Cr2Mn2Ge2N (space group I-4m2) | r2SCAN+rVV10 | largest local moment: 3.51 Bohr magnetons | magnetization: 0.00 T | spin polarization ratio at the Fermi energy (absolute value): 0.0 % | energy gain of the FM state over the most stable alternative spin configuration: -115 meV per magnetic atom
NiCu4O5 (space group Imm2, no. 44) | r2SCAN | largest local moment: 1.56 Bohr magnetons | magnetization: 0.00 T | energy gain of the FM state over the most stable alternative spin configuration: -112 meV per magnetic atom
GdKCs2I6 (space group P21/c, no. 14) | PBE | largest local moment: 6.91 Bohr magnetons | magnetization: 0.16 T | energy gain of the FM state over the most stable alternative spin configuration: 0.0 meV per magnetic atom
Mn2VSb3 (space group P6322, no. 182) | r2SCAN | largest local moment: 3.95 Bohr magnetons | magnetization: 0.88 T | spin polarization ratio at the Fermi energy (absolute value): 36 % | energy gain of the FM state over the most stable alternative spin configuration: 23 meV per magnetic atom
MnHgO3 (space group R-3c, no. 167) | r2SCAN+U | largest local moment: 2.81 Bohr magnetons | magnetization: 0.65 T | energy gain of the FM state over the most stable alternative spin configuration: 8 meV per magnetic atom
Fe4Li4N5 (space group I-4m2, no. 119) | r2SCAN | largest local moment: 3.16 Bohr magnetons | magnetization: 0.00 T | spin polarization ratio at the Fermi energy (absolute value): 0.0 %
In3Rh14Lu2 (space group R-3m, no. 166) | r2SCAN | largest local moment: 0.63 Bohr magnetons | magnetization: 0.19 T | spin polarization ratio at the Fermi energy (absolute value): 13 % | energy gain of the FM state over the most stable alternative spin configuration: 3 meV per magnetic atom
UHTe (space group P4/nmm, no. 129) | PBE | largest local moment: 2.07 Bohr magnetons | magnetization: 0.59 T | spin polarization ratio at the Fermi energy (absolute value): 97 % | energy gain of the FM state over the most stable alternative spin configuration: 14 meV per magnetic atom
Fe3MnO5 (space group Cmcm, no. 63) | r2SCAN+U+rVV10 | largest local moment: 4.14 Bohr magnetons | magnetization: 0.13 T | energy gain of the FM state over the most stable alternative spin configuration: -114 meV per magnetic atom
FeAgLa2O6 (space group P21/c, no. 14) | r2SCAN+U | largest local moment: 3.71 Bohr magnetons | magnetization: 0.27 T | energy gain of the FM state over the most stable alternative spin configuration: 47 meV per magnetic atom
Ni3Li2I2O12 (space group R-3, no. 148) | r2SCAN | largest local moment: 1.78 Bohr magnetons | magnetization: 0.00 T | spin polarization ratio at the Fermi energy (absolute value): 100 % | energy gain of the FM state over the most stable alternative spin configuration: -34 meV per magnetic atom
Fe4NbP2 (space group P42/mnm, no. 136) | r2SCAN | largest local moment: 2.26 Bohr magnetons | magnetization: 1.21 T | spin polarization ratio at the Fermi energy (absolute value): 39 % | energy gain of the FM state over the most stable alternative spin configuration: 65 meV per magnetic atom
Mg2MnWO6 (space group R3) | r2SCAN+U | largest local moment: 4.16 Bohr magnetons | energy gain of the FM state over the most stable alternative spin configuration: -8 meV per magnetic atom
MnRbO2 (space group Pnma, no. 62) | r2SCAN | largest local moment: 3.21 Bohr magnetons | magnetization: 0.67 T | spin polarization ratio at the Fermi energy (absolute value): 100 %
MnCu2O4 (space group P21212, no. 18) | r2SCAN | largest local moment: 2.54 Bohr magnetons | magnetization: 0.17 T | energy gain of the FM state over the most stable alternative spin configuration: -43 meV per magnetic atom
TcSrSbF (space group P4/nmm, no. 129) | r2SCAN (remark: the magnetic order is undecided) | largest local moment: 1.08 Bohr magnetons | magnetization: 0.14 T | spin polarization ratio at the Fermi energy (absolute value): 1 % | energy gain of the FM state over the most stable alternative spin configuration: 0.0 meV per magnetic atom